Calculated properties

Crystal  Space group  Case  Theory  Remark  Result
α-Al2O3  -  yttrium on the aluminum site, net spin 1 μB at charge +1 and 0 μB at charge 0  DD-r²SCAN  -  E(+/0) - E_VBM 1.43 eV; E_CBM - E(+/0) 8.72 eV
Re at the coincidence interface of Mo(110) with β-Si3N4(0001)  -  one solute atom per 1.05 nm², matched at 15:2 surface cells, rotated by 19.5°, Si3N4 strained by 3.6% and 1.5%  DFT-r2SCAN  not checked against measurements; an idealized interface, with no sites tried inside the Si3N4; the fracture surfaces are metastable; may not be fully relaxed; includes a transfer of charge that parted faces wouldn't have  solute segregation energy to the free Si3N4 fracture surface relative to a substitutional site in bulk Mo (negative if bound) 1.14 eV
substitutional W at a top-layer Co site of the Co/Si-terminated CoSi2(110) surface  -  -  rev-vdW-DF2  this method missed its lab check on pure metals  incorporation energy of W in place of Co with respect to crystalline W and ferromagnetic crystalline Co 1.97 eV
monoclinic (P21/c) Hf0.5Zr0.5O2 with Gd on 3.12% and Ga on 3.12% of cation sites and compensating vacancies on 1.56% of O sites  -  stress-free, one quasi-random Hf15Zr15GdGaO63 cell  r²SCAN+rVV10  -  Gd effective coordination number 6.8; average bond length of Gd 2.280 angstrom; Hf effective coordination number 6.7; average bond length of Hf 2.129 angstrom; Zr effective coordination number 6.6; average bond length of Zr 2.133 angstrom
the gas-phase reaction Al(iPr-amd)(CH3)2 → Al(CH3CH(CH3)NC(CH2)NCH(CH3)CH3)(CH3) + CH4  -  iPr-amd: N,N'-diisopropylacetamidinate  PBE0-D3(BJ)  not checked against measurements  molar enthalpy of reaction at 298 K 143.8 kJ mol⁻¹; reaction entropy change, ΔS_r, at 298 K and 1 bar 128 J/(mol K)
5-layer stack of WS2 in AbA BaB CbC BaB AbA stacking  -  sites lettered from the bottom, anions in capitals  optB86b-vdW  not checked against measurements  a (fixed at the monolayer value) 3.168 angstrom; interlayer binding energy E_b per interface 25.26 meV/Å^2; potential step (top vacuum minus bottom vacuum) 0.0 mV; 2D sheet polarization normal to the plane (positive toward the top) 0.000 pC/m
a-InGaZnO (In:Ga:Zn = 1:1:2)  -  metal atom (of those within 4 Å) whose 1s level changes most at an O vacancy (charge +2)  LAK on r²SCAN geometries  such values missed their lab check, which had only other elements; a learned potential made the glass; most sites include a lasting rearrangement of the glass  absolute value of C_Q(¹¹⁵In), averaged over 6 In-occupied sites 285 MHz; smallest absolute ¹¹⁵In quadrupole coupling constant C_Q among 6 sites where the atom is In 174 MHz; highest absolute value of C_Q(¹¹⁵In) across 6 sites occupied by indium 377 MHz; 1σ spread in the magnitude of C_Q(¹¹⁵In) across 6 In sites 76 MHz
beta-Si3N4  P6_3/m  carbon–carbon defect pair (C_N–C_Si), charge +1, C1 symmetry, local vibrational mode: the 2nd highest of 4, in a phonon gap  DFT-r2SCAN  its lab check passed, but had no case like this; the structure may be metastable in r2SCAN  vibrational frequency in the harmonic approximation 812 1/cm; vibrational wavenumber in the harmonic approximation using a cell with 84 sites and a single k point 803 1/cm; harmonic vibrational frequency with carbon-13 substituted for both of the defect's carbon-12 atoms 805 1/cm
amorphous InGaZnO4 of low density (5.53 g/cm³)  -  In atom (bonded to 5 O; 2.59 Å from the defect) at interstitial H (charge -1; as a hydroxyl; nearest metals In at 2.6 Å, Ga at 2.6 Å, Ga at 3.1 Å, In at 3.3 Å and Ga at 3.4 Å)  DFT-r2SCAN  not checked against measurements; a learned potential made the glass; metals trap two of the electrons, and in HSE06 such forms are almost never as stable as charge +1; without the cell's charged background, about 0.2 eV higher per unit of positive charge; with the core hole its sign may differ  initial-state indium 1s core-electron binding energy minus its mean value in the film without defects 0.57 eV; defect-induced initial-state shift in the In 1s binding energy of the same atom 0.34 eV
dissociation of adsorbed SiBrCH3 into SiCH3* and Br* on Si-terminated C54 TiSi2(111)  -  -  rev-vdW-DF2  -  Si-Br separation at the saddle point for the dissociating bond 3.38 angstrom; rigid-slab imaginary frequency at the first-order saddle point, given as a positive number 12 1/cm; q_ads(TS), net Bader charge -0.55 e; zero-point energy contribution to the forward activation barrier -0.02 eV
hydroxylated (101) surface of α-cristobalite SiO2, 4.9 OH nm⁻², all single silanols  -  reaction O-Sn(NMe2)3* → O-SnH(NMe2)2* + MeN=CH2 (β-hydride elimination; following O-H* + Sn(NMe2)4 → O-Sn(NMe2)3* + HNMe2; the grafted Sn is bonded to one O of the surface), 1.63 nm² cell  RPBE//r²SCAN+rVV10  not checked against measurements; other bonds change too  reverse activation energy from the adsorbed products 1.51 eV
monoclinic HfO2  -  nickel on the hafnium site, net spin 2 μB at charge 0 and 1 μB at charge -1  DD-r²SCAN  the spin is unsure  E(0/-) - E_VBM 1.52 eV; E_CBM - E(0/-) 5.06 eV